Relaxed structures from a DFT study of these cases:
- an O vacancy with added N near the interface of amorphous HfO2 on amorphous SiO2 (model 2)
- an O vacancy near the interface of amorphous HfO2 on amorphous SiO2 (model 2)

They can include metastable forms and reference structures, such as a clean host or a free molecule. Learned potentials proposed many of the starting structures, and made any amorphous part.

A periodic cell (Hf40NO149Si35, charge +4, net moment 1 μB), relaxed in r2SCAN:
225
Lattice="11 0 0 0 11 0 0 0 24.807" pbc="T T T"
O 2.625 5.786 0.016
Hf 7.756 1.712 0.203
O 2.409 9.892 0.358
O 7.359 8.216 0.5
O 4.946 9.455 0.457
Hf 1.436 0.806 0.566
O 0.891 7.503 0.744
O 8.917 3.168 0.847
Hf 8.934 9.469 0.809
Hf 6.696 4.497 1.058
O 5.456 6.169 1.346
Hf 10.579 4.197 1.42
Hf 4.587 1.873 1.523
O 4.583 3.843 1.48
O 0.429 2.27 1.594
O 8.287 0.185 1.731
O 6.624 2.272 1.816
Hf 3.442 5.545 1.751
Hf 5.437 8.122 1.815
O 3.427 7.753 2.024
Hf 1.601 8.756 2.018
O 0.644 10.719 2.118
O 1.591 4.562 2.196
O 9.937 8.674 2.296
O 2.788 1.254 2.537
O 7.566 4.875 2.729
O 10.321 5.661 2.873
O 5.19 0.519 2.97
O 6.539 9.327 3.029
Hf 7.152 0.328 3.341
Hf 0.668 1.372 3.446
O 1.222 7.447 3.739
Hf 10.065 7.463 3.83
O 3.215 5.545 3.909
Hf 1.155 5.251 4.007
O 5.429 7.148 4.008
O 2.331 9.763 3.983
O 10.797 3.178 4.141
Hf 3.645 0.316 4.253
Hf 7.296 5.508 4.504
O 8.191 7.367 4.511
O 7.528 1.831 4.685
O 10.207 0.734 4.801
O 1.948 1.397 5.023
O 5.564 4.45 4.979
Hf 6.476 8.634 5.015
O 7.887 10.162 4.979
O 4.371 2.021 5.098
O 10.701 8.949 5.261
O 4.849 9.976 5.306
Hf 4.428 6.08 5.437
O 10.796 6.118 5.396
Hf 9.408 2.572 5.523
Hf 1.694 8.766 5.545
O 8.125 4.119 5.579
O 1.731 4.407 5.825
Hf 6.118 2.713 5.919
O 6.458 6.612 6.193
O 3.01 7.36 6.206
Hf 9.491 10.379 6.175
Hf 2.786 2.785 6.258
O 2.626 10.196 6.868
O 5.884 0.898 7.001
O 6.312 8.891 7.065
O 8.809 1.077 7.16
O 4.482 3.271 7.247
O 10.151 3.639 7.168
Hf 0.228 5.439 7.154
Hf 4.755 10.161 7.472
O 8.963 8.768 7.556
O 0.091 10.245 7.647
O 4.494 5.767 7.7
O 1.834 2.08 7.848
O 7.177 3.205 7.815
O 9.298 6.139 7.844
Hf 7.481 7.338 7.803
O 0.931 7.397 7.769
O 1.895 4.937 8.318
Hf 2.963 6.82 8.341
Hf 1.729 0.11 8.54
Hf 7.164 1.141 8.545
Hf 8.798 4.332 8.59
Hf 10.587 8.606 8.738
O 3.903 8.586 8.797
Hf 5.313 4.117 8.877
O 3.647 0.448 8.987
O 7.147 5.457 9.138
O 6.059 10.511 9.063
Hf 1.468 3.348 9.504
O 10.649 4.608 9.552
O 7.078 8.035 9.571
O 5.863 2.301 9.692
O 0.287 1.573 9.793
O 3.506 3.383 10
O 1.591 9.537 9.989
O 8.04 0.334 10.231
O 10.105 9.872 10.331
O 2.786 6.747 10.43
O 10.757 7.419 10.443
O 8.777 3.07 10.529
O 5.056 5.337 10.511
Hf 4.398 1.31 10.735
Hf 3.419 8.696 10.826
Hf 6.522 9.597 10.764
Hf 9.881 0.734 10.911
Hf 6.639 6.502 11.047
O 4.591 10.298 11.17
O 1.484 4.393 11.29
O 5.27 7.951 11.328
Hf 10.948 5.675 11.359
N 9.035 3.711 11.65
O 8.945 5.056 11.587
O 2.623 1.529 11.676
Hf 3.441 4.954 11.661
O 7.924 7.942 11.861
Hf 0.281 9.012 11.853
O 5.909 1.207 12.127
O 0.395 0.226 12.265
O 2.23 9.074 12.64
O 8.583 1.365 12.722
O 6.433 5.753 12.849
O 0.461 7.145 12.812
O 7.252 10.09 12.782
Si 1.655 1.107 12.89
O 4.577 3.896 12.915
Si 7.034 0.693 13.087
O 9.768 9.343 13.075
O 2.79 6.017 13.246
Si 8.276 8.79 13.177
Si 8.612 2.915 13.262
O 7.136 3.362 13.456
O 1.039 2.419 13.605
Si 5.908 4.457 13.636
O 0.382 4.95 13.635
Si 1.367 6.28 13.905
O 2.42 0.24 14.015
Si 2.397 9.64 14.213
O 9.691 3.199 14.367
Si 0.286 3.539 14.464
O 6.921 0.924 14.649
O 7.88 8.13 14.559
O 3.737 8.999 14.791
O 1.112 9.272 15.14
O 5.861 4.638 15.23
O 1.357 6.769 15.428
O 8.247 5.759 15.68
O 0.821 3.846 15.919
Si 8.48 7.369 15.871
O 10.026 7.78 15.939
O 5.949 9.856 15.883
Si 6.099 0.444 15.964
O 4.62 1.107 16.009
Si 0.596 8.056 16.124
Si 4.636 8.944 16.139
Si 7.058 4.824 16.322
O 5.16 7.457 16.423
O 7.628 3.403 16.829
O 2.601 2.385 17.027
O 7.666 7.822 17.188
O 6.926 0.929 17.255
Si 4.067 1.838 17.368
Si 1.384 3.373 17.376
O 3.793 9.475 17.398
O 6.448 5.548 17.624
Si 6.239 7.138 17.605
O 0.901 8.28 17.685
Si 6.791 2.444 17.844
O 5.223 2.896 17.792
O 0.098 2.727 18.124
O 1.982 4.536 18.339
O 3.974 0.801 18.598
Si 3.578 10.261 18.803
O 5.702 7.668 18.985
Si 0.81 9.111 19.104
O 10.493 10.058 19.144
O 2.033 10.139 19.172
O 7.347 2.44 19.34
Si 10.579 3.144 19.611
O 9.575 4.438 19.552
Si 2.107 4.465 19.974
O 4.458 9.679 20.018
O 8.156 10.997 20.131
O 9.755 1.967 20.32
Si 8.184 1.578 20.413
O 0.828 8.189 20.438
Si 5.247 8.329 20.365
Si 9.471 10.085 20.39
O 0.911 3.477 20.476
O 3.545 3.902 20.452
O 1.892 5.906 20.619
O 7.85 6.321 20.591
O 9.043 8.562 20.565
Si 9.088 5.297 20.842
O 4.38 7.261 21.2
O 10.342 6.156 21.328
Si 0.792 6.838 21.336
Si 7.909 7.767 21.335
O 6.551 8.632 21.257
O 5.997 4.088 21.561
Si 4.406 3.937 21.815
O 10.159 10.565 21.78
O 7.57 1.945 21.882
O 8.589 4.321 22.042
Si 7.256 3.481 22.363
O 4.236 2.444 22.5
O 3.979 5.231 22.717
Si 4.395 6.821 22.754
O 1.141 6.99 22.912
O 8.283 7.609 22.915
O 3.905 10.723 23.14
Si 10.164 10.74 23.36
O 5.853 6.872 23.464
O 3.572 8.036 23.508
Si 4.276 1.248 23.558
O 0.311 0.788 23.801
O 8.714 0.199 24.028
O 6.93 3.342 23.958
Si 7.326 7.062 24.093
Si 3.718 9.481 24.217
O 10.331 9.384 24.255
Si 1.159 6.367 24.413
O 5.579 1.21 24.564
O 0.072 5.167 24.637
O 3.184 1.67 24.743
O 7.824 5.726 24.796

A periodic cell (Hf40NO149Si35, charge +5), relaxed in r2SCAN:
225
Lattice="11 0 0 0 11 0 0 0 24.807" pbc="T T T"
O 7.856 5.724 0.019
Hf 7.738 1.696 0.173
O 2.397 9.87 0.313
O 4.931 9.46 0.444
Hf 1.414 0.784 0.545
O 7.339 8.206 0.502
O 0.868 7.472 0.72
O 8.928 3.133 0.805
Hf 8.927 9.459 0.78
Hf 6.693 4.487 1.048
Hf 10.584 4.17 1.346
O 5.455 6.149 1.334
Hf 4.588 1.858 1.532
O 4.582 3.822 1.478
O 0.424 2.244 1.605
O 8.285 0.165 1.715
Hf 3.435 5.528 1.73
O 6.631 2.242 1.81
Hf 5.436 8.111 1.777
O 3.426 7.726 1.991
Hf 1.612 8.734 1.96
O 0.656 10.691 2.111
O 1.59 4.527 2.152
O 9.915 8.637 2.269
O 2.782 1.242 2.583
O 7.566 4.813 2.73
O 10.324 5.582 2.856
O 5.197 0.545 3.018
O 6.526 9.319 3.002
Hf 7.164 0.329 3.334
Hf 0.69 1.337 3.442
O 1.234 7.402 3.681
Hf 10.077 7.395 3.763
O 3.203 5.47 3.902
O 2.364 9.7 3.936
Hf 1.152 5.105 3.997
O 5.415 7.103 4.001
O 10.881 3.159 4.206
Hf 3.633 0.27 4.27
Hf 7.329 5.441 4.508
O 8.211 7.313 4.497
O 7.535 1.84 4.705
O 10.193 0.71 4.762
O 7.903 10.135 4.948
O 5.598 4.375 4.984
Hf 6.502 8.581 4.95
O 1.915 1.309 5.093
O 4.303 1.962 5.186
O 10.708 8.894 5.216
O 4.897 9.942 5.271
Hf 4.431 6.001 5.413
O 10.882 6.097 5.362
Hf 1.694 8.611 5.414
Hf 9.434 2.534 5.556
O 8.27 4.155 5.602
Hf 6.071 2.635 5.93
O 1.773 4.325 5.875
Hf 9.518 10.329 6.123
O 6.463 6.518 6.189
O 3.003 7.257 6.197
Hf 2.719 2.664 6.386
O 2.699 10.079 6.779
O 5.941 0.832 6.978
O 6.349 8.813 7
Hf 0.254 5.396 7.122
O 8.848 1.025 7.152
O 10.219 3.585 7.232
O 4.445 3.179 7.303
Hf 4.831 10.089 7.404
O 8.976 8.724 7.525
O 0.122 10.192 7.618
O 4.463 5.682 7.711
O 7.186 3.153 7.792
O 9.324 6.09 7.801
O 0.935 7.341 7.774
Hf 7.499 7.282 7.756
O 1.726 1.925 8.021
Hf 2.949 6.763 8.34
O 1.785 4.858 8.43
Hf 1.88 10.891 8.415
Hf 7.213 1.082 8.523
Hf 8.795 4.314 8.55
Hf 10.584 8.576 8.708
O 3.892 8.536 8.766
O 3.754 0.409 8.881
Hf 5.295 4.078 8.885
O 6.153 10.416 8.971
O 7.157 5.439 9.118
O 7.077 7.988 9.526
Hf 1.365 3.254 9.63
O 5.89 2.244 9.67
O 10.467 4.58 9.747
O 3.525 3.369 10.024
O 1.639 9.514 9.985
O 10.84 1.899 10.118
O 7.966 0.304 10.32
O 10.158 9.862 10.268
O 2.802 6.723 10.431
O 10.812 7.411 10.448
O 5.079 5.311 10.527
Hf 4.383 1.314 10.666
O 8.389 3.311 10.741
Hf 6.547 9.573 10.711
Hf 3.448 8.669 10.818
Hf 6.635 6.51 11.002
Hf 9.791 0.61 11.094
O 4.624 10.299 11.09
O 1.491 4.413 11.32
O 5.272 7.927 11.322
Hf 10.984 5.693 11.401
O 2.514 1.552 11.493
Hf 3.449 4.971 11.665
N 8.751 3.805 11.805
O 7.904 8 11.809
Hf 0.313 9.011 11.837
O 8.946 5.06 11.868
O 5.771 1.298 12.189
O 0.454 0.169 12.293
O 2.272 9.04 12.621
Si 1.693 1.113 12.819
O 8.472 1.368 12.782
O 6.557 5.746 12.823
O 7.124 10.104 12.783
O 0.375 7.198 12.884
O 9.683 9.525 12.906
O 4.584 4.023 13.003
Si 6.889 0.697 13.106
Si 8.24 8.86 13.125
O 2.739 6.078 13.204
Si 8.554 2.846 13.462
O 1.106 2.427 13.563
O 7.119 3.403 13.645
Si 5.922 4.564 13.71
O 0.391 4.964 13.653
O 2.559 0.26 13.883
Si 1.346 6.327 13.93
Si 2.46 9.669 14.175
O 9.768 3.129 14.397
Si 0.362 3.53 14.454
O 7.935 8.168 14.508
O 6.859 0.945 14.667
O 3.769 9.027 14.817
O 1.152 9.347 15.09
O 5.876 4.833 15.286
O 1.382 6.832 15.443
O 8.307 5.825 15.701
Si 8.53 7.444 15.847
O 0.912 3.844 15.895
O 10.067 7.884 15.893
O 5.955 9.889 15.944
Si 6.078 0.478 16.016
O 4.596 1.126 16.068
Si 0.633 8.148 16.107
Si 4.637 8.979 16.192
Si 7.099 4.929 16.372
O 5.182 7.5 16.483
O 7.612 3.472 16.828
O 2.579 2.353 17.125
O 7.715 7.924 17.148
O 6.94 1 17.264
Si 4.067 1.858 17.438
Si 1.391 3.397 17.394
O 3.784 9.51 17.442
Si 6.31 7.242 17.635
O 6.543 5.653 17.694
O 0.929 8.375 17.664
O 5.214 2.949 17.808
Si 6.786 2.511 17.858
O 0.057 2.812 18.1
O 1.995 4.575 18.329
O 4.041 0.819 18.669
Si 3.577 10.293 18.857
O 5.834 7.837 19.007
Si 0.81 9.175 19.102
O 10.476 10.093 19.133
O 2.02 10.222 19.191
O 7.343 2.498 19.353
Si 10.553 3.204 19.602
O 9.536 4.485 19.559
Si 2.106 4.503 19.966
O 8.146 0.04 20.123
O 4.407 9.679 20.089
O 9.753 2.008 20.305
Si 8.184 1.62 20.411
O 3.53 3.908 20.446
O 0.828 8.228 20.418
Si 5.279 8.376 20.404
Si 9.459 10.124 20.382
O 0.892 3.532 20.457
O 1.901 5.949 20.602
O 7.829 6.374 20.63
O 9.025 8.605 20.579
Si 9.069 5.346 20.857
O 4.456 7.22 21.165
O 10.341 6.197 21.315
Si 0.793 6.875 21.315
O 6.547 8.692 21.35
Si 7.906 7.817 21.377
O 5.985 4.083 21.555
Si 4.394 3.934 21.806
O 10.161 10.601 21.768
O 7.589 1.974 21.893
O 8.574 4.369 22.06
Si 7.251 3.507 22.366
O 4.211 2.451 22.506
O 3.97 5.23 22.707
Si 4.429 6.803 22.726
O 1.151 7.016 22.892
O 8.309 7.632 22.95
O 3.899 10.731 23.121
Si 10.155 10.762 23.348
O 5.88 6.823 23.459
O 3.613 8.034 23.461
Si 4.26 1.252 23.557
O 0.276 0.837 23.798
O 8.685 0.172 24.006
O 6.912 3.355 23.96
Si 7.343 7.044 24.102
Si 3.721 9.477 24.18
O 10.363 9.42 24.258
Si 1.165 6.356 24.374
O 5.566 1.212 24.56
O 0.087 5.141 24.571
O 3.172 1.647 24.761
O 2.629 5.784 24.803

A periodic cell (Hf40NO149Si35, charge +3), relaxed in r2SCAN:
225
Lattice="11 0 0 0 11 0 0 0 24.807" pbc="T T T"
O 2.609 5.765 0.029
Hf 7.751 1.709 0.243
O 2.397 9.889 0.397
O 7.36 8.206 0.497
O 4.935 9.439 0.471
Hf 1.426 0.795 0.607
O 0.892 7.5 0.765
O 8.921 3.155 0.863
Hf 8.918 9.459 0.858
Hf 6.657 4.495 1.052
O 5.424 6.169 1.334
Hf 4.572 1.872 1.547
O 4.55 3.845 1.494
Hf 10.572 4.188 1.46
O 0.42 2.261 1.624
O 8.268 0.186 1.769
O 6.6 2.312 1.817
Hf 3.413 5.543 1.779
Hf 5.417 8.108 1.839
O 3.41 7.749 2.052
Hf 1.575 8.742 2.071
O 1.573 4.561 2.225
O 0.627 10.707 2.151
O 9.939 8.653 2.322
O 2.784 1.233 2.548
O 7.546 4.91 2.695
O 10.299 5.641 2.91
O 5.19 0.51 2.978
O 6.547 9.3 3.039
Hf 7.14 0.288 3.391
Hf 0.65 1.366 3.485
O 1.206 7.424 3.757
O 3.2 5.531 3.937
Hf 10.056 7.448 3.874
Hf 1.135 5.252 4.048
O 5.41 7.145 4.012
O 2.314 9.75 4.029
O 10.777 3.163 4.166
Hf 3.642 0.301 4.275
Hf 7.279 5.496 4.491
O 8.173 7.353 4.504
O 7.522 1.793 4.715
O 10.2 0.723 4.826
O 1.951 1.402 5.029
O 5.552 4.445 4.967
Hf 6.47 8.609 5.045
O 7.886 10.129 5.006
O 4.38 2.005 5.108
O 10.687 8.938 5.261
O 4.877 9.987 5.305
O 10.773 6.105 5.443
O 8.096 4.086 5.536
Hf 4.423 6.077 5.457
Hf 9.395 2.559 5.565
Hf 1.679 8.796 5.632
O 1.702 4.388 5.84
Hf 6.125 2.719 5.936
O 6.463 6.601 6.181
O 3.017 7.378 6.211
Hf 9.491 10.36 6.205
Hf 2.799 2.791 6.264
O 2.654 10.221 6.866
O 5.891 0.904 7.023
O 6.272 8.856 7.088
O 8.828 1.059 7.188
O 4.499 3.295 7.241
O 10.09 3.653 7.197
Hf 0.228 5.42 7.218
O 8.925 8.771 7.544
Hf 4.758 10.169 7.494
O 0.136 10.161 7.618
O 4.516 5.791 7.705
O 1.862 2.075 7.834
O 7.206 3.207 7.827
Hf 7.465 7.307 7.83
O 0.947 7.391 7.778
O 9.317 6.188 7.936
O 1.963 4.926 8.292
Hf 2.976 6.827 8.354
Hf 1.708 0.105 8.583
Hf 7.17 1.146 8.573
Hf 8.808 4.328 8.701
Hf 10.533 8.537 8.74
O 3.901 8.603 8.806
Hf 5.333 4.126 8.886
O 3.63 0.443 9.02
O 7.115 5.467 9.092
O 6.06 10.508 9.084
Hf 1.512 3.353 9.505
O 10.754 4.67 9.465
O 7.125 8.03 9.602
O 5.858 2.301 9.69
O 0.388 1.516 9.751
O 3.528 3.389 10.002
O 1.614 9.526 10.021
O 8.051 0.318 10.235
O 10.126 9.89 10.281
O 2.833 6.745 10.43
O 10.719 7.398 10.446
O 8.971 3.01 10.452
O 5.096 5.316 10.539
Hf 4.397 1.317 10.756
Hf 3.436 8.701 10.842
Hf 6.536 9.596 10.793
Hf 9.897 0.786 10.87
Hf 6.678 6.485 11.082
O 4.598 10.305 11.206
O 1.498 4.379 11.291
O 5.291 7.955 11.309
O 8.816 5.151 11.385
Hf 10.866 5.589 11.373
N 9.341 3.817 11.585
O 2.631 1.552 11.713
Hf 3.438 4.973 11.665
Hf 0.272 8.991 11.807
O 7.905 7.981 11.901
O 5.923 1.226 12.117
O 0.379 0.253 12.235
O 2.203 9.065 12.648
O 8.613 1.444 12.658
O 0.442 7.12 12.779
O 7.298 10.152 12.801
Si 1.626 1.121 12.894
O 4.561 3.896 12.918
O 6.313 5.872 12.917
Si 7.088 0.769 13.059
Si 8.652 3.045 13.083
O 9.799 9.346 13.078
O 7.157 3.469 13.213
Si 8.296 8.836 13.199
O 2.789 6.03 13.254
O 0.991 2.411 13.636
Si 5.908 4.475 13.593
O 0.376 4.948 13.635
Si 1.351 6.284 13.881
O 2.376 0.242 14.022
Si 2.371 9.643 14.208
O 9.624 3.262 14.32
Si 0.224 3.544 14.464
O 6.945 1.028 14.621
O 7.906 8.181 14.589
O 3.733 9.024 14.762
O 5.935 4.523 15.199
O 1.119 9.273 15.178
O 1.334 6.763 15.413
O 8.254 5.784 15.682
O 5.963 9.905 15.8
Si 6.117 0.494 15.908
O 0.739 3.838 15.937
Si 8.48 7.394 15.892
O 4.631 1.143 15.981
O 10.025 7.796 16
Si 0.603 8.046 16.139
Si 4.659 8.986 16.086
Si 7.089 4.809 16.306
O 5.172 7.495 16.375
O 7.684 3.424 16.881
O 2.624 2.445 16.977
O 6.934 0.94 17.223
O 7.647 7.826 17.209
Si 4.076 1.87 17.336
Si 1.369 3.371 17.365
O 3.836 9.518 17.36
O 6.412 5.545 17.569
Si 6.21 7.134 17.577
O 0.93 8.251 17.704
Si 6.813 2.443 17.841
O 5.247 2.903 17.786
O 0.127 2.671 18.143
O 1.953 4.528 18.352
O 3.933 0.837 18.567
Si 3.608 10.281 18.773
O 5.63 7.606 18.964
Si 0.843 9.082 19.121
O 10.538 10.047 19.176
O 2.081 10.092 19.186
O 7.353 2.401 19.344
O 9.597 4.399 19.549
Si 10.596 3.102 19.621
Si 2.104 4.442 19.984
O 4.535 9.722 19.964
O 8.176 10.961 20.129
O 9.762 1.934 20.332
Si 5.244 8.332 20.334
Si 8.19 1.543 20.416
Si 9.494 10.056 20.406
O 0.921 3.442 20.494
O 3.549 3.891 20.456
O 0.845 8.164 20.458
O 1.891 5.877 20.644
O 7.864 6.287 20.566
O 9.069 8.527 20.553
Si 9.097 5.26 20.834
O 4.337 7.33 21.207
O 6.572 8.6 21.197
O 10.343 6.126 21.327
Si 7.922 7.733 21.309
Si 0.791 6.813 21.356
O 5.997 4.068 21.571
Si 4.404 3.938 21.826
O 10.145 10.532 21.814
O 7.564 1.912 21.876
O 8.591 4.284 22.029
Si 7.257 3.448 22.364
O 4.219 2.454 22.528
O 3.984 5.255 22.701
Si 4.372 6.853 22.752
O 1.122 6.967 22.932
O 8.274 7.588 22.893
O 3.88 10.725 23.167
O 5.832 6.927 23.445
Si 10.146 10.716 23.396
O 3.533 8.04 23.53
Si 4.254 1.251 23.586
O 0.301 0.753 23.836
O 6.934 3.312 23.956
O 8.701 0.193 24.059
Si 7.309 7.068 24.079
Si 3.695 9.481 24.248
O 10.295 9.356 24.285
Si 1.145 6.357 24.441
O 5.557 1.204 24.588
O 0.05 5.166 24.672
O 3.162 1.676 24.765
O 7.773 5.707 24.753

A periodic cell (Hf40NO149Si35, charge +5), relaxed in HSE06:
225
Lattice="11 0 0 0 11 0 0 0 24.807" pbc="T T T"
O 7.857 5.745 0.041
Hf 7.767 1.722 0.166
O 2.419 9.881 0.318
Hf 1.469 0.805 0.523
O 7.348 8.226 0.507
O 4.941 9.469 0.477
O 0.881 7.481 0.713
Hf 8.939 9.483 0.736
O 8.926 3.169 0.843
Hf 6.706 4.496 1.067
Hf 10.594 4.199 1.341
O 5.455 6.164 1.365
Hf 4.621 1.872 1.478
O 4.582 3.836 1.457
O 0.438 2.265 1.552
O 8.239 0.156 1.709
Hf 3.441 5.539 1.717
O 6.635 2.301 1.765
Hf 5.437 8.119 1.808
O 3.429 7.739 2.007
Hf 1.606 8.747 1.953
O 0.654 10.713 2.067
O 1.586 4.56 2.156
O 9.909 8.688 2.25
O 2.807 1.231 2.48
O 7.517 4.858 2.776
O 10.312 5.644 2.82
O 5.215 0.578 2.995
O 6.461 9.323 3.097
Hf 7.159 0.294 3.354
Hf 0.603 1.351 3.383
O 1.191 7.438 3.687
Hf 10.032 7.447 3.748
O 3.196 5.511 3.89
O 2.331 9.716 3.922
Hf 1.123 5.215 3.962
O 10.807 3.173 4.122
O 5.425 7.108 4.056
Hf 3.591 0.29 4.163
Hf 7.279 5.515 4.534
O 8.169 7.369 4.486
O 10.127 0.722 4.717
O 7.452 1.847 4.699
O 1.896 1.357 4.943
O 7.842 10.15 5.025
O 5.566 4.416 5.073
Hf 6.452 8.62 5.071
O 4.306 1.89 5.183
O 10.676 8.954 5.222
O 10.789 6.144 5.328
O 4.774 9.935 5.315
Hf 4.373 6.045 5.415
Hf 9.381 2.579 5.477
Hf 1.66 8.707 5.458
O 8.216 4.184 5.589
O 1.716 4.411 5.808
Hf 6.006 2.639 5.923
Hf 2.671 2.728 6.229
O 6.457 6.661 6.243
O 2.979 7.335 6.192
Hf 9.498 10.357 6.159
O 2.52 10.159 6.815
O 8.812 1.126 7.05
Hf 0.163 5.484 7.086
O 5.889 0.751 7.217
O 4.354 3.199 7.238
O 10.188 3.638 7.16
O 6.232 8.935 7.173
Hf 4.587 10.116 7.371
O 8.925 8.748 7.572
O 7.013 3.275 7.729
O 4.402 5.712 7.684
O 0.89 7.408 7.75
O 10.997 10.237 7.704
O 1.754 2.066 7.836
O 9.313 6.136 7.86
Hf 7.455 7.338 7.86
Hf 2.881 6.803 8.322
O 1.745 4.958 8.354
Hf 7.311 1.277 8.519
Hf 8.783 4.24 8.516
Hf 1.64 0.092 8.553
O 3.85 8.569 8.745
Hf 5.186 4.094 8.806
Hf 10.534 8.535 8.798
O 3.618 0.381 8.915
O 7.139 5.508 9.133
Hf 1.355 3.348 9.499
O 5.774 2.226 9.602
O 8.777 2.354 9.65
O 6.972 8.103 9.626
O 10.454 4.489 9.73
O 0.385 1.453 9.801
O 3.427 3.348 10.001
O 1.49 9.446 9.96
O 7.669 10.976 10.014
O 2.818 6.759 10.402
O 9.986 9.859 10.357
O 5.008 5.301 10.487
O 10.589 7.317 10.521
Hf 4.359 1.284 10.696
Hf 9.803 0.767 10.797
N 7.892 3.764 10.777
Hf 3.393 8.677 10.779
O 4.747 10.266 10.809
Hf 6.496 6.543 11.021
Hf 6.607 9.547 10.983
O 6.994 3.362 11.25
O 1.448 4.404 11.29
O 5.154 7.925 11.475
Hf 10.793 5.45 11.551
O 2.618 1.365 11.655
Hf 3.416 4.928 11.685
Hf 0.229 8.918 11.836
O 7.779 8.001 11.959
O 5.88 1.128 12.133
O 0.267 0.28 12.215
O 9.386 4.054 12.201
O 8.573 1.522 12.587
O 2.211 9.066 12.593
O 6.685 5.63 12.732
O 0.481 7.045 12.807
Si 1.582 1.062 12.857
O 4.701 3.944 12.872
O 7.389 10.187 12.853
Si 7.083 0.817 13.108
O 9.803 9.203 13.134
Si 8.797 3.047 13.344
O 2.798 5.952 13.277
Si 8.282 8.799 13.28
O 1.134 2.442 13.552
O 7.26 3.327 13.629
Si 6.037 4.453 13.636
O 0.396 4.89 13.721
Si 1.375 6.226 13.942
O 2.316 0.197 13.998
Si 2.368 9.606 14.195
Si 0.361 3.451 14.529
O 9.809 2.966 14.565
O 7.865 8.135 14.64
O 6.954 0.96 14.668
O 3.731 9.019 14.774
O 1.1 9.213 15.116
O 5.894 4.753 15.195
O 1.359 6.739 15.451
O 8.277 5.769 15.734
O 0.981 3.8 15.931
Si 8.492 7.373 15.945
O 5.941 9.889 15.853
Si 6.119 0.471 15.972
O 4.644 1.139 16.029
O 10.033 7.777 15.988
Si 0.606 8.03 16.142
Si 4.636 8.972 16.128
Si 7.059 4.85 16.339
O 5.174 7.492 16.413
O 7.608 3.422 16.827
O 2.618 2.304 17.151
O 7.663 7.825 17.245
O 6.947 0.943 17.263
Si 4.109 1.814 17.425
Si 1.44 3.35 17.422
O 3.803 9.484 17.394
O 6.419 5.563 17.624
Si 6.219 7.151 17.616
O 0.934 8.283 17.687
O 5.241 2.898 17.832
Si 6.808 2.454 17.858
O 0.109 2.765 18.131
O 2.034 4.534 18.351
O 4.082 0.758 18.637
Si 3.592 10.246 18.815
O 5.672 7.66 18.993
Si 0.826 9.131 19.091
O 10.493 10.049 19.125
O 2.034 10.179 19.14
O 7.384 2.458 19.344
Si 10.599 3.173 19.619
O 9.596 4.463 19.566
Si 2.134 4.479 19.982
O 8.179 0.021 20.13
O 4.405 9.623 20.051
O 9.783 1.991 20.323
Si 8.218 1.599 20.413
O 0.856 8.213 20.424
Si 5.238 8.302 20.383
Si 9.488 10.103 20.38
O 0.932 3.502 20.481
O 3.562 3.907 20.463
O 1.913 5.926 20.605
O 7.873 6.346 20.607
O 9.05 8.593 20.606
Si 9.113 5.326 20.85
O 4.41 7.212 21.221
O 10.366 6.188 21.327
Si 0.817 6.862 21.314
O 6.545 8.627 21.262
Si 7.915 7.786 21.353
O 6.021 4.088 21.553
Si 4.435 3.923 21.81
O 10.194 10.603 21.753
O 7.613 1.966 21.888
O 8.611 4.353 22.05
Si 7.284 3.502 22.353
O 4.276 2.42 22.468
O 4.011 5.196 22.741
Si 4.422 6.784 22.771
O 1.177 7.016 22.886
O 8.278 7.628 22.939
O 3.947 10.7 23.12
Si 10.206 10.762 23.328
Si 4.314 1.227 23.521
O 5.873 6.826 23.492
O 3.622 8.018 23.519
O 0.342 0.816 23.768
O 8.759 0.205 24.026
O 6.955 3.364 23.95
Si 7.338 7.054 24.114
O 10.372 9.407 24.218
Si 3.745 9.471 24.2
Si 1.173 6.366 24.367
O 5.614 1.201 24.53
O 0.094 5.158 24.562
O 3.223 1.649 24.706
O 2.632 5.789 24.796
